With r2SCAN, we obtain for Ti-doped Σ27 (115)[1-10] symmetric tilt grain boundary in fcc Cu (solute concentration per unit boundary area: 1.0 nm⁻²) (remark: this method missed its lab check; may depend on the cell's size) an energy change on moving the solute from its most stable bulk Cu site to the most stable segregation site (negative if bound) of -0.41 eV.

With r2SCAN, we obtain for Ge hopping along the Cu/TiN coincidence interface (Cu(111) ∥ TiN(111), Ti-terminated) (commensurate 4:3 interface supercell, rotated 30°, TiN strained -2.4%/-2.4%) (remark: this method missed its lab check; an idealized interface) a solute segregation energy from the preferred site in bulk copper (negative for binding) of -0.57 eV.